First-principles data

compound & case & functional & remark & saddle-point energy with respect to the gaseous reactant [eV] \\
\hline
reaction MoO2(acac)2* → MoO2(acac)* + acac* on Mo(110) precovered with 1.1 acac per nm² & 1.75 nm² cell, acac: acetylacetonate & rev-vdW-DF2 & this method missed its lab check on clean surfaces' barriers; the barrier may be far too high, as the path may not begin at the reactant's lowest pose; the search may have missed a lower arrangement of the layer & -5.69 \\
chd* → cyclo[CH2CHCHCHCHCH]* + H* on Ru(0001) at an Cl precoverage of 5.9 nm⁻² & 1.02 nm² cell, chd: 1,3-cyclohexadiene & optB88-vdW//rev-vdW-DF2 & the same calculation in rev-vdW-DF2 missed its lab check on clean surfaces' barriers; any barrier to entering the layer is left out & -0.89 \\
CH3CH2OH* decomposition to CH3CHOH* + H* over Ir(111) in the presence of coadsorbed ethylcyclopentadienyl (EtCp) at 1.9 nm⁻² & surface cell area 1.61 nm² & RPBE//rev-vdW-DF2 & any barrier to entering the layer is left out & 0.70 \\
reaction Rh(C2H4)2(Cp)* → Rh(C2H4)2* + (Cp)* on Rh(211) precovered with 1.7 (Cp) per nm² & surface cell area 1.78 nm² & r²SCAN+rVV10//rev-vdW-DF2 & the same calculation in rev-vdW-DF2 missed its lab check on clean surfaces' barriers; the saddle has no imaginary mode on a rigid slab; the search may have missed a lower arrangement of the layer; the saddle is mainly another motion than the bond's breaking; the slab's lower magnetic state isn't used & -2.90 \\